rev-vdW-DF2//r2SCAN+rVV10 gives the etch step *HfF2 + *O + HF(g) + H2O(g) → *HfF2-F + *O-H + H2O(g) (HF splitting its H-F bond over HfF2 and O, with H2O as the proton's relay) on fluorinated monoclinic HfO2(001), with 7.6 bridging F per nm² (surface area of 1.06 nm² per cell) (remark: not checked against measurements; no saddle was found; the barrier from the intact adsorbed state is unknown; the surface is metastable, as it has a lower form) a largest cumulative energy rise from any state to a later one on the reaction and desorption pathway of 0.62 eV.
rev-vdW-DF2 predicts that out-diffusion of carbon at the stepped (211) surface of iridium (1.4 C atoms/nm², from the lowest-energy site at a depth of 2.15–4.3 Å to the lowest-energy site within 2.15 Å below the surface) has an overall ΔE‡ (no ZPE correction) of 1.50 eV, a zero-point energy correction to the barrier of 0 eV and a pre-exponential factor at 300 °C of 7.1e+12 s⁻¹.
HSE06-D3(BJ)//r2SCAN+rVV10 predicts that the etch step (*Si)SiH2F → *SiF + SiH2(g) (SiH2 leaving) on Si(111) whose top-layer Si atoms each carry one H (surface area of 1.15 nm² per cell) (remark: r2SCAN+rVV10 missed its lab check on barriers; a structure isn't fully relaxed; the products lie above the transition state; the saddle covers only part of the step) has a largest cumulative energy rise from any state to a later one on the reaction and desorption pathway of 3.16 eV.
rev-vdW-DF2//r2SCAN+rVV10 gives the reaction O-Sn(NMe2)3* + H → O-Sn(NMe2)2(NMeCH2)* + H2 (hydrogen abstraction by a radical; following O-H* + Sn(NMe2)4 → O-Sn(NMe2)3* + HNMe2; the grafted Sn is bonded to one O of the surface) on alpha-cristobalite SiO2 (101) surface, single silanol coverage 4.9 /nm² (A = 1.63 nm² per surface cell) (remark: not checked against measurements; no saddle was found) a max(E_j − E_i) over all states i and later states j of the reaction path, including the desorbed state of 0.03 eV.
r2SCAN+rVV10 gives the reaction SiH4(g) + Cl* → H* + SiH3Cl(g) (exchange with a surface group; the two bonds swap partners) at a surface Si atom on Cl-covered Si(001)-(2×1) whose reaction site has one Ge atom directly underneath (A = 2.36 nm² per surface cell) (remark: not checked against measurements; includes a rearrangement after desorption) a max(E_j − E_i) over all states i and later states j of the reaction path, including the desorbed state of 1.58 eV.
RPBE on rescaled rev-vdW-DF2 geometries gives diffusion of N toward the bulk at the stepped Mo(321) surface (N coverage 1.8 atoms/nm², from the most stable surface site to the most stable subsurface site up to 2.15 Å deep) an overall ΔE‡ (no ZPE correction) of 2.43 eV.